First-principles data

Ga2 In2 Se3 Te1 in P3m1; HSE06; theoretical smallest direct gap: 0.643 eV
Ba1 Hf1 Mg1 O6 Zr1 in Pmmm; PBEsol; theoretical smallest direct gap: 2.083 eV
TiSi2C3 in I-4m2, -1% biaxial strain in the (001) plane; LDA; energy relative to the unstrained cell: 2.675 meV/atom; mean in-plane stress, positive in tension: -3.617 GPa
SnReSe4 in P2/m; LDA (VWN) (remark: doubtful: the run may have ended in a false, metastable or unconverged electronic or spin state); net moment: 0.06 μB/atom